Computed values

Q: What does r²SCAN+rVV10 give for Fr<sub>2</sub>La<sub>6</sub>N<sub>2</sub>Te<sub>7</sub> (C2/m)?
A: The energy of formation is -1.80 eV per atom.

Task: estimate the r²SCAN result for Bi<sub>3</sub>NbO<sub>7</sub> (C222<sub>1</sub>).
Answer: mean Bader charge (Bi) 1.98 e, mean Bader charge (Nb) 2.87 e and mean Bader charge (O) -1.26 e

Q: What does r²SCAN give for Y2ZrIn (P4/mmm)?
A: The electrons per atom (filled shells, Y 4d) is 2.1, the band centre from the Fermi level (filled shells, Y 4d) is -1.42 eV, the electrons per atom (filled shells, Zr 4d) is 3.0, the band centre from the Fermi level (filled shells, Zr 4d) is -1.26 eV, the electrons per atom (filled shells, In 5s) is 1.1 and the band centre from the Fermi level (filled shells, In 5s) is -5.85 eV.

Task: estimate the r²SCAN result for Sc<sub>2</sub>Mg<sub>2</sub>Fe (I4/mmm).
Answer: density 3.13 g/cm³

Task: estimate the r²SCAN+rVV10 result for Na<sub>2</sub>SrUTe<sub>4</sub> (I-4m2).
Answer: distance to the next valence band of its spin 0.04 eV

Q: What does r²SCAN+rVV10 give for BiAuF8 (P21/m)?
A: The elastic constant (C44) is 12.4 GPa, the elastic constant (C55) is 19.9 GPa, the elastic constant (C66) is 14.3 GPa, the elastic constant (C15) is 3.7 GPa, the elastic constant (C25) is -3.5 GPa and the elastic constant (C35) is 4.1 GPa.

Q: What does r²SCAN give for Sc3RhIn3Sn2 (P-62m)?
A: The volume is 21.9 Å³ per atom.

Q: What does r²SCAN give for Ba3Ni2Zn4 (C2/m)?
A: The nearest neighbours (Ni–Zn) is 2.46 Å and the nearest neighbours (Ba–Zn) is 3.22 Å.

Task: estimate the r²SCAN result for Rb2CaNpO6 (Fm-3m).
Answer: plasma frequency 0.96 eV, rms Fermi velocity 0.74 ×10⁵ m/s, resistivity times mean free path 41.5 ×10⁻¹⁶ Ω m² and spin polarisation of current -100 %

Q: What does r²SCAN give for Pu<sub>3</sub>As<sub>2</sub>N<sub>2</sub> (C2/m)?
A: The sizes of spin moments (with spin-orbit coupling, N) is 0.24 μB.

Q: What does r²SCAN+rVV10 give for K2Ag2ThTe4 (C2/m)?
A: The field gradient Vzz (Th) is 11.5 ×10²¹ V/m², the field gradient's asymmetry (Th) is 0.89, the quadrupole coupling size (Th) is 867 MHz and the highest NQR line (Th) is 233 MHz.

Task: estimate the r²SCAN result for Sr2MnN3 (P-1).
Answer: mean electron mass 2.20 electron masses